Simulation summary

## Ba2Sn3Sb6 (Pnma)
r2SCAN+rVV10 results
electron effective mass for density of states calculations: 0.59 mₑ
effective density of states in the conduction band at 300 K: 1.1e+19 cm⁻³
energy difference between the first and second conduction bands: 0.00 eV
hole effective mass m_p*: 0.93 mₑ
effective hole mass for density of states calculations: 1.2 mₑ
valence-band effective DOS at 300 K: 3.4e+19 cm⁻³

## Ni5SbSe2 (I4/mmm)
r2SCAN+rVV10 results
average volume of nickel atoms by Bader partitioning: 11.5 Å^3
average volume of antimony atoms by Bader partitioning: 16.0 Å^3
average volume of selenium atoms by Bader partitioning: 24.1 Å^3

## CuAl3 (P42/n)
r²SCAN results
unscreened Drude plasma energy: 6.01 eV
smallest eigenvalue of the unscreened plasma frequency tensor: 5.41 eV
lowest plasmon energy: 16.17 eV
plasmonic FOM (−Re ε/Im ε) at 633 nm: 0.82
fraction of incident sunlight absorbed by an opaque specimen: 19 %
visible light transmittance of a 10 nm film: 8 %

## Ti5Rh4Zn (P4/mmm)
r²SCAN results
real part of the dielectric function at 633 nm: -0.28
imaginary part of the dielectric function at 633 nm: 15

## InMo3Se3 (P63/m)
r2SCAN+rVV10 results
unscreened Drude plasma energy: 1.78 eV
smallest eigenvalue of the unscreened plasma frequency tensor: 0.14 eV
lowest plasmon energy: 0.70 eV
interband absorption edge: 1.71 eV
spectral width of the transmission window above the plasmon: 1.00 eV
fraction of incident sunlight absorbed by an opaque specimen: 57 %

## TlCaGaO4 (Cmcm)
r²SCAN results
average volume per atom: 14.1 Å3/atom

## Lu2CuB4O10 (P21/c)
r2SCAN+U results
heat of formation: -2.92 eV per atom

## PuS2I2 (C2/m)
HSE results
calculated band gap: 1.34 eV

## NaCaPS4 (P21/m)
r²SCAN results
m_e*: 0.91 mₑ

## PTeS3 (P21/c)
r2SCAN+rVV10 results
per-atom electron population of the occupied P(3p) states: 2.9
per-atom electron population of the occupied Te(5s) states: 1.9
normalized first moment of the occupied Te 5s projected density of states about the VBM: -10.82 eV
per-atom electron population of the occupied Te(5p) states: 3.6
normalized first moment of the occupied Te 5p projected density of states about the VBM: -2.91 eV
per-atom electron population of the occupied S(3p) states: 4.4

## NaGeNbO5 (P21/c)
r²SCAN results
m_e* at 6° from c: 1.2 mₑ
electron mass parallel to the b-axis: 1.4 mₑ
effective electron mass at 6° to the a* axis: 2.5 mₑ

## spinel CaCr2O4
r2SCAN+U shifted to the HSE06 gap results
static refractive index n(0): 2.00
clamped-ion dielectric permittivity ε(∞): 4.00
index of refraction at 589 nm: 2.04
Abbe value: 32
threshold energy for direct absorption of 1 per micrometer: 4.52 eV
calculated onset energy in excess of the band gap E_g: 0.25 eV

## HfTi2NiRh2Al3 (Amm2)
r²SCAN results
Ti quadrupolar coupling constant C_Q (absolute value): 13.6 MHz
highest pure quadrupole resonance frequency of titanium: 2.90 MHz
electric field gradient (EFG) V_zz at nickel nuclei: 3.23 ×10²¹ V/m²
η of the EFG at Ni: 0.07
Ni quadrupolar coupling constant C_Q (absolute value): 12.6 MHz
highest pure quadrupole resonance frequency of nickel: 6.33 MHz

## RbAgPb2Br6 (R3)
r2SCAN+rVV10 results
energy separation between the two highest valence bands: 0.19 eV

## CdMnSnCl6 (P-31c)
r2SCAN+U+rVV10 results
separation of the two highest valence bands in the VBM spin channel: 0.49 eV

## V5Al4 (I4/mmm)
r²SCAN results
shear modulus G: 81.2 GPa
modulus of elasticity in tension: 201 GPa
Poisson's ratio ν: 0.24
crystal density: 4.71 g/cm^3
hydrostatic bulk modulus: 129 GPa
elastic anisotropy (universal index): 1.3